Computed values

- Mg₈Ru₄Al₃In (space group No. 44): r2SCAN mean distance from Al to its 3 nearest neighbours 2.514 Å
- Ba₆Sn₃Al₂In (space group No. 8): r2SCAN mean distance from Al to its 3 nearest neighbours 2.782 Å, mean distance from In to its 3 nearest neighbours 2.940 Å
- Al₃B₂N₄P (space group No. 44): r2SCAN mean distance from Al to its 3 nearest neighbours 1.934 Å
- SrAl4Ga2 (space group Pmm2): r2SCAN mean distance from Al to its 3 nearest neighbours 2.582 Å
- In3Al3N5As (space group Cm): r2SCAN mean distance from Al to its 3 nearest neighbours 1.988 Å